Cd2PCl2 in C2/m
functional: MS0
formation energy per atom: -0.7 eV per atom

BeZn4S3Te2 in R3m
functional: AM05
remark: doubtful: it includes the strain energy of another functional's geometry
formation energy per atom: -0.5 eV per atom

Ta3CN2 in Cm
functional: PET-OMAD-S (machine-learned potential)
formation energy per atom: -1.0 eV per atom

Li2CdSiSeTe3 in Cm
functional: HSE06 hybrid DFT
formation energy per atom: -0.7 eV per atom

NaIn3 in I4/mmm
functional: PET-OMAD-S (machine-learned potential)
formation energy per atom: -0.1 eV per atom

CsNaWCl6 in P312
functional: SevenNet-0 (machine-learned potential)
formation energy per atom: -1.4 eV per atom

ZnIn3BiTe4 in P1
functional: HSE06 hybrid DFT
formation energy per atom: -0.4 eV per atom

Sn4SSe2Te in Pmm2
functional: rev-vdW-DF2
formation energy per atom: -0.4 eV per atom

HgPb3Se4 in P-43m
functional: HSE06 hybrid DFT
formation energy per atom: -0.3 eV per atom

La4Cu2O in I4/mmm
functional: HSE06 hybrid DFT
formation energy per atom: -0.9 eV per atom

InAl7As5P3 in R3m
functional: r2SCAN meta-GGA
formation energy per atom: -0.6 eV per atom

ordered ScSi1.5Ge0.5 in R-3m
functional: MACE-MPA-0 (machine-learned potential)
formation energy per atom: -0.3 eV per atom

InYAuAg in F-43m
functional: r2SCAN meta-GGA
formation energy per atom: -0.6 eV per atom

Ga7N2P4As in R3m
functional: MACE-MPA-0 (machine-learned potential)
formation energy per atom: -0.3 eV per atom

La2GaSi3 in Pmm2
functional: r2SCAN+SOC
formation energy per atom: -0.7 eV per atom

Heusler Ni2CuSb
functional: MACE-MPA-0 (machine-learned potential)
formation energy per atom: -0.1 eV per atom

Hf3TaRh4 in Cm
functional: PET-OMat-S (machine-learned potential)
formation energy per atom: -0.8 eV per atom

ordered Sn0.5Ge0.25Si0.25 in C2
functional: rev-vdW-DF2
formation energy per atom: 0.1 eV per atom

In3Ga3P4As2 in P3m1
functional: r2SCAN meta-GGA
formation energy per atom: -0.4 eV per atom

MgPtSn in F-43m
functional: PBEsol+SOC
formation energy per atom: -0.7 eV per atom

Li2HfO3 in C2/m
functional: r2SCAN+D3(BJ)-ATM
formation energy per atom: -3.0 eV per atom
experiment: Li2HfO3 (monoclinic, C2/c): formation enthalpy = -1774 kJ/mol, or -3.0644 eV/atom (298 K)

SrCa3Cu in Pm-3m
functional: DFT-LDA
formation energy per atom: 0.0 eV per atom

Zr3Mn3Co3SiGe2 in Imm2
functional: r2SCAN-L
remark: doubtful: it includes the strain energy of another functional's geometry
formation energy per atom: -0.3 eV per atom

Sc6Si2Te3Se in C2
functional: DFT (PBEsol)
remark: doubtful: it relaxed to a cell whose proportions differ from the given one's by over 8%
formation energy per atom: -1.2 eV per atom

TiWSSe3 in P3m1
functional: r2SCAN+D3(BJ)
formation energy per atom: -1.0 eV per atom

RbSnBr3 (rubidium tin bromide) in R-3c
functional: PET-OMAD-S (machine-learned potential)
formation energy per atom: -1.3 eV per atom

In2Al2NSb3 in P-4m2
functional: r2SCAN+SOC
formation energy per atom: 0.0 eV per atom

Mg2Y2HgAu3 in I4mm
functional: DFT (PBEsol)
formation energy per atom: -0.7 eV per atom

YLuAl6 in P-6m2
functional: HSE06 hybrid DFT
remark: doubtful: it includes the strain energy of another functional's geometry
formation energy per atom: -0.5 eV per atom

Ti3PtCo2 in P4/mmm
functional: PET-OMat-S (machine-learned potential)
formation energy per atom: -0.5 eV per atom

Ga2AlInN2As2 in Pm
functional: DFT (PBEsol)
formation energy per atom: -0.3 eV per atom

B5PAs3Sb in R3m
functional: PET-OMat-S+D3(BJ) (machine-learned potential)
formation energy per atom: 0.0 eV per atom